Simulation summary

| formula | symmetry | theory | calculated band gap [eV] |
|---|---|---|---|
| trigonal SrCaAg2As2 | P-3m1 | r²SCAN | 0.10 |
| SrLa2YRu | P4/mmm | r²SCAN | 0.00 |
| Ba2Te3 | P-1 | HSE06 | 1.45 |
| monoclinic Cs3Pb2(CO3)3I | C2/m | HSE06 | 4.38 |
| cubic Ta3CoAl2N | Fd-3m | r²SCAN | 0.00 |
| tetragonal Fe(SeO4)Cl | P4/nmm | HSE06 | 3.41 |
| monoclinic Mn2P5O15 | P2/c | r2SCAN+U | 0.00 |
| orthorhombic BaCa2MoN4 | Pbca | r²SCAN | 2.73 |
| SrOsO4 | Pbcm | HSE06 | 1.18 |
| tetragonal CsKAu4P2 | I-4m2 | HSE06 | 1.24 |
| K2TlMoCl8 | P2/m | HSE06 | 1.70 |
| monoclinic Pd4Pt2Sn | C2/m | r²SCAN | 0.00 |
| orthorhombic LaY5Mg6 | Cmmm | r²SCAN | 0.00 |
| triclinic HgVO3 | P-1 | HSE06 | 2.74 |
| trigonal Lu2PbAt2 | P-3m1 | HSE06 | 0.41 |
| C30H20Cu4N2O16 | P-1 | HSE06 | 3.42 |